First-principles data

tetragonal Zr₃Zn₄Se (space group I4/mcm), magnesium on the zinc site (Mg_Zn), 1 in 16 | r2SCAN | density of states within about 0.4 eV of the Fermi level: 0.478 states/eV per atom
monoclinic V₂Pd₂AgAu (space group C2) | WC | net magnetic moment: 0.00 μB per atom
GaAl2N3 (space group C2/m), neutral N vacancy (site 1 of 4), 48-atom cell, from the pure elements | r2SCAN | formation energy: 5.27 eV
tetragonal BaMg₂AuSi (space group I4mm) | PET-OMat-S (machine-learned potential) | volume: 24.9 Å³ per atom
orthorhombic CdZn₂S₃ (space group Imm2), neutral vacant sulfur site (Va_S) (next to 1 Cd and 3 Zn), 30-atom cell, from the pure elements | HSE06 (remark: doubtful: it includes the strain energy of another functional's geometry) | formation energy: 3.51 eV
tetragonal Sr₂Ca₂In₂N (space group I4₁/amd) | PBEsol | density of states within about 0.4 eV of the Fermi level: 0.419 states/eV per atom | shear modulus (Hill average): 31.44 GPa | Young's modulus (Hill average): 75.42 GPa | elastic constant C11: 89.15 GPa | elastic constant C12: 13.57 GPa | elastic constant C13: 25.70 GPa
rhombohedral IrRh₂Pt(112̄0) surface (space group R3̄m), 8.1 Å film | HSE12s | density of states within about 0.2 eV of the Fermi level: 1.023 states/eV per atom
monoclinic Rb₂MoO₂S₂ (space group C2/c) | sX-LDA | calculated band gap: 2.81 eV
hexagonal ordered Sc₂In₀.₅Al₀.₅(112̄0) surface (space group P6̄m2), 9.8 Å film | PBEsol | work function: 3.80 eV
MgIn2Se4 (space group I-4), Te substituting for Se, 1 in 20 | HSE06 (remark: doubtful: it includes the strain energy of another functional's geometry) | substitution energy: 0.54 eV
tetragonal Al₂AsBi(1 1 0) surface (space group I4̄2d), 4.3 Å film | r2SCAN | surface energy: 0.50 J/m²
NbRhPt₃, (001) surface slab, about 8 Å thick ({110} on the underlying tetragonal axes), with Ta for the outermost Nb | PBEsol | work function: 5.11 eV
InGaSe2 (space group Pmm2), Ge substituting for Ga (site 2 of 2), 1 in 8 | rVV10 | calculated gap between filled and empty levels: 0.000 eV
TaWN (space group P31m), (10-10) surface, 18.0 Å film | r2SCAN | work function: 4.26 eV
monoclinic Li₃RuO₄ (space group P2/c) | HSE06 | calculated widest gap near the Fermi level: 2.757 eV | calculated gap between filled and empty levels: 2.757 eV | largest spin moment on one atom: 1.707 μB
monoclinic RuSe₂ (space group C2/m), 2D form, 1 layer | r²SCAN+D3(BJ) | cleavage energy: 0.45 J/m²